Computed values

compound & symmetry & case & theory & remark & result \\
\hline
W3ReS8 & P-6m2 & at 1.5 GPa & PBE+D3(BJ) & - & density of states within about 0.4 eV of the Fermi level 0.243 states/eV per atom \\
γ-Sn$_{3}$N$_{4}$ & - & - & GGA-PBE & - & energy relative to the I-43d structure -122.2 meV/atom \\
ZrPtS$_{4}$ & #12 & - & r²SCAN & doubtful: it includes the strain energy of another functional's geometry & energy of formation -1.04 eV/atom \\
Sn$_{2}$Si$_{3}$Ge$_{5}$ & #5 & -3% strain applied along the [100] axis & GGA-PBEsol & - & longest distance from Sn to its first shell of neighbours 2.632 Å; mean transverse strain 0.784 % \\